r²SCAN+rVV10 run on InGaTe2 (I222, orthorhombic), pressurized to 0.5 GPa finished: average volume per atom = 29.4 Å^3/atom
r²SCAN-L run on SrZrN2 (I-42d, tetragonal), pressurized to 6 GPa finished: average volume per atom = 16.5 Å^3/atom